Simulation summary

We ran r2SCAN+rVV10 on the reaction O-AlMe(OiPr)* + OH → O-Al(OH)(OiPr)* + Me (ligand's substitution by a radical; following O-H* + AlMe2(OiPr) → O-AlMe(OiPr)* + CH4; the grafted Al is bonded to one O and one OH of the surface) on hydroxylated α-Al2O3(0001) with 15.3 bridging OH/nm² (1.37 nm² surface cell) and found that its zero-point vibrational energy (ZPVE) correction to the reaction energy between separated reactants and separated products is 0.00 eV.
When the etch step (*Ge)2GeF2 + Cl(g) → (*Ge)GeClF2 + *Ge• (Cl• breaking the Ge-Ge back bond; once the site has reacted with 1 F2) on mono-F-terminated Ge(111), one F per top-layer Ge (1.25 nm² surface cell) is calculated with r2SCAN+rVV10 (remark: an adsorbed atom starts beneath the surface; the path was followed in a higher electronic state; without the halogen atom's spin-orbit coupling), the reaction ZPE change, ΔZPE_rxn (product minus separated reactants) is 0.02 eV.